Nb2 Pt1(1 0 1) slab (I4/mcm), 12.0 Å film; MS1; density of states within about 0.2 eV of the Fermi level: 1.008 states/eV per atom
Ir1 Nb1 (Pmma), Pt replacing Nb (Pt_{Nb}) (site 2 of 2), 1 in 12; HSEsol; density of states within about 0.4 eV of the Fermi level: 0.534 states/eV per atom
CaMgSn (P4/nmm), Ge substituting for Sn, 1 in 8; PBEsol+D3 (remark: doubtful: it includes the strain energy of another functional's geometry); substitution energy: 0.06 eV
Cs2 Pb1 Te2 (C2/c); PBEsol; theoretical widest gap near the Fermi level: 1.596 eV; theoretical gap between filled and empty levels: 1.596 eV
Br2 Cs2 I4 Ta1(1 1 0) slab (C2/m), 6.4 Å film; HSE06; theoretical band gap: 0.00 eV
Cs1 H6 K1 Si1 (F4̄3m), neutral H self-interstitial (Hᵢ), 72-atom cell; r²SCAN+D3(BJ)-ATM; net spin moment of the cell: 1 μB; largest spin moment on one atom: 0.046 μB
As2 Be1 K2 Rb2(112̄0) slab (R3̄m), 5.7 Å film; r²SCAN+D4+SOC (remark: doubtful: it includes the strain energy of another functional's geometry); surface energy: 0.27 J/m2
ordered HgS₀.₅Se₀.₅(1 1 0) slab (I4̄2d), 6.4 Å film; r²SCAN+rVV10; surface energy: 0.36 J/m2
Hg1 Se1 Te2 Zn2 (P1), neutral missing Se atom (v_{Se}) (site 1 of 2), 24-atom cell; PBEsol0; theoretical widest gap near the Fermi level: 1.857 eV; theoretical gap between filled and empty levels: 1.857 eV
Br6 Cd1 In1 Rb1 (P312); MACE-MPA-0+D3(BJ) (machine-learned potential); volume: 35.6 Å³/atom
Bi8 Eu3 Mg4 Sr1 (Amm2); r²SCAN; largest spin moment on one atom: 6.940 μB; energy of mixing from EuMgBi2 and SrMgBi2 in the I4/mmm structure: 0.427 meV/atom
ordered Rb₀.₄Na₀.₆Br (C2/m); PBEsol; transverse speed of sound in a polycrystal: 1.599 km/s; elastic Debye temperature: 167.3 K